Relaxed structures from a DFT study of these cases:
- bulk wurtzite Ga0.67Sc0.33N; ordered alloy with zigzag chains of the rarer cation, stress-free
- bulk CsCl-type IrAl; stress-free
- a shorted capacitor of wurtzite Ga0.67Sc0.33N (0001) between Ir-ended IrAl(001) electrodes; 8 cation planes thick, ordered alloy with zigzag chains of the rarer cation, CsCl-type IrAl strained to fit the film, abrupt single-domain model

They can include metastable forms, forms that only their symmetry keeps from distorting, and reference structures, such as a clean host or a free molecule. Many lattices were held, and may come from another functional. Learned potentials proposed many of the starting structures, and made any amorphous part.

A periodic stack of film and electrode (30 Al, 48 Ga, 40 Ir, 72 N and 24 Sc atoms), relaxed in r2SCAN+rVV10 with its third lattice vector free:
214
Lattice="5.7246 0 0 -2.8623 14.8743 0 1.4262 4.2945 31.8416" pbc="T T T"
Ga 2.828 1.68 0.043
Ga 2.899 11.792 0.042
Ga -0.038 3.379 0.051
Ga 0.039 13.23 0.058
N 0.036 6.78 1.941
N 2.864 8.234 1.885
N 2.875 1.802 2.002
N 0.016 3.303 2.004
N 2.919 11.786 1.991
N 0.066 13.181 2.008
N 2.728 5.027 2.061
N -0.109 9.976 2.066
N 2.759 14.98 2.122
Ga -1.006 8.307 2.546
Sc 1.93 10.013 2.513
Ga 4.723 1.768 2.626
Ga 1.86 3.349 2.607
Sc 4.766 5.05 2.562
Ga 1.863 6.718 2.578
Ga -0.967 11.657 2.601
Ga 1.895 13.294 2.632
Sc -0.935 14.92 2.6
N 1.794 6.79 4.529
N -1.076 8.229 4.508
N 4.658 1.839 4.574
N 1.797 3.288 4.558
N -1.046 11.73 4.556
N 1.816 13.204 4.579
N 4.803 5.04 4.685
N 1.959 9.993 4.65
N -0.907 14.945 4.726
Sc 2.761 5.042 5.147
Sc -0.085 9.972 5.117
Ga 2.825 1.773 5.199
Ga -0.037 3.361 5.192
Ga -0.04 6.724 5.174
Ga 2.825 8.307 5.169
Ga 2.839 11.67 5.18
Ga -0.023 13.249 5.198
Sc 2.768 14.96 5.164
N 2.896 1.844 7.147
N 0.037 3.292 7.146
N 0.038 6.787 7.128
N 2.9 8.23 7.119
N 2.906 11.738 7.13
N 0.046 13.182 7.142
N 2.74 5.038 7.27
N -0.114 9.983 7.258
N 2.743 14.953 7.297
Sc 4.783 5.04 7.729
Sc 1.936 9.986 7.707
Sc -0.92 14.947 7.701
Ga 4.728 1.776 7.776
Ga 1.87 3.356 7.792
Ga 1.87 6.721 7.779
Ga -0.995 8.3 7.765
Ga -0.988 11.671 7.771
Ga 1.875 13.249 7.777
N 4.66 1.845 9.72
N 1.807 3.289 9.747
N 1.804 6.787 9.735
N 4.658 8.229 9.71
N -1.056 11.751 9.72
N 1.806 13.182 9.723
N 1.975 9.99 9.83
N -0.882 14.951 9.828
N 4.809 5.037 9.865
Sc 2.784 14.954 10.24
Sc 2.772 5.039 10.347
Sc -0.08 9.987 10.255
Ga 2.836 1.755 10.369
Ga 5.688 3.348 10.362
Ga -0.037 6.726 10.358
Ga 2.835 8.314 10.369
Ga 2.84 11.674 10.363
Ga -0.024 13.265 10.36
N 2.902 1.81 12.328
N 5.75 3.275 12.305
N 0.025 6.799 12.301
N 2.9 8.262 12.325
N 2.904 11.751 12.318
N 0.041 13.194 12.316
N 2.742 14.967 12.35
N -0.12 9.978 12.359
N 2.747 5.038 12.509
Ga 1.85 3.318 12.938
Sc 4.82 5.037 12.891
Ga 1.845 6.756 12.94
Sc 1.896 10.016 12.897
Ga -0.968 11.641 12.92
Ga 1.892 13.307 12.919
Sc -0.968 14.931 12.893
Ga 4.746 8.328 12.954
Ga 1.888 16.615 12.954
N 1.766 3.23 14.879
N 1.761 6.849 14.878
N 4.689 8.267 14.917
N -0.998 11.677 14.871
N 1.864 13.277 14.87
N 1.832 16.681 14.919
N 4.869 5.036 15.033
N 1.912 10.055 15.032
N -0.951 14.898 15.03
Sc 2.751 5.04 15.28
Ga 2.821 8.348 15.475
Ga 2.876 11.726 15.462
Ga 0.012 13.229 15.463
Ga -0.037 16.604 15.472
Ga 5.691 3.352 15.593
Ga -0.039 6.723 15.593
Sc -0.083 9.972 15.657
Sc 2.781 14.978 15.662
N 2.625 5.043 17.292
N 2.86 8.27 17.378
N 3.014 11.823 17.392
N 0.151 13.141 17.395
N -0.001 16.691 17.376
N 5.708 3.318 17.645
N -0.019 6.767 17.64
N -0.072 9.927 17.871
N 2.79 15.036 17.879
Sc 2.066 10.076 18.049
Ga 1.929 3.397 18.071
Sc 4.53 5.042 18.129
Ga 1.927 6.692 18.072
Sc -0.794 14.888 18.054
Ga -0.944 11.709 18.23
Ga 1.919 13.252 18.234
Ga 4.576 8.243 18.324
Ga 1.712 16.718 18.324
Ir 6.048 3.519 20.193
Ir 0.323 6.553 20.186
Ir 0.294 9.568 20.188
Ir 3.155 15.386 20.195
Ir 3.24 3.466 20.262
Ir 3.24 6.611 20.256
Ir 3.233 9.477 20.347
Ir 0.363 12.501 20.289
Ir 3.219 12.464 20.299
Ir 0.371 15.482 20.347
Al 1.799 5.038 21.566
Al 4.619 5.037 21.612
Al 1.74 8.027 21.648
Al 4.671 8.004 21.722
Al 1.77 10.992 21.673
Al 4.647 10.995 21.716
Al -1.088 13.968 21.677
Al 1.779 13.968 21.728
Al -1.117 16.926 21.659
Al 1.806 16.947 21.732
Ir 6.081 3.57 23.232
Ir 6.08 6.495 23.218
Ir 0.348 9.498 23.238
Ir 3.205 3.56 23.295
Ir 3.205 6.509 23.277
Ir 3.2 9.497 23.3
Ir 0.346 12.481 23.294
Ir 3.208 12.481 23.304
Ir 0.34 15.463 23.32
Ir 3.212 15.458 23.252
Al 1.786 5.033 24.8
Al 4.635 5.033 24.789
Al 1.775 7.989 24.766
Al 4.637 7.987 24.764
Al 1.779 10.985 24.787
Al 4.63 10.981 24.788
Al 1.777 13.985 24.802
Al 4.638 13.981 24.799
Al -1.085 16.956 24.803
Al 1.782 16.956 24.799
Ir 6.07 3.568 26.31
Ir 3.211 6.513 26.313
Ir 6.07 6.528 26.276
Ir 0.337 9.486 26.258
Ir 3.203 9.475 26.286
Ir 0.342 12.48 26.27
Ir 3.207 12.498 26.296
Ir 0.347 15.451 26.326
Ir 3.209 15.47 26.316
Ir 0.348 18.414 26.342
Al 1.727 10.987 27.793
Al 4.673 10.97 27.82
Al 1.781 5.049 27.915
Al 4.647 5.053 27.902
Al 1.762 8.021 27.852
Al 4.643 8.032 27.874
Al 1.768 13.961 27.893
Al 4.664 13.952 27.883
Al -1.079 16.932 27.908
Al 1.785 16.917 27.908
Ir 3.18 9.645 29.25
Ir 0.353 12.459 29.242
Ir 6.069 6.499 29.275
Ir 3.202 6.695 29.317
Ir 0.358 9.468 29.283
Ir 3.202 12.359 29.252
Ir 0.37 15.525 29.313
Ir 3.225 18.295 29.311
Ir 3.248 15.224 29.407
Ir 0.379 18.564 29.363
N 3.176 11.025 31.015
N 3.192 7.479 31.248
N 6.054 6.193 31.292
N 0.368 12.49 31.265
N 0.419 16.003 31.31
N 3.276 17.625 31.276
N 3.425 4.274 31.412
N 0.531 9.326 31.393
N 3.435 14.418 31.411
Sc 1.389 14.249 31.735
Sc 1.399 4.478 31.803
Sc 4.22 9.266 31.757
Ga 1.395 10.977 31.835
Ga 4.263 12.647 31.761
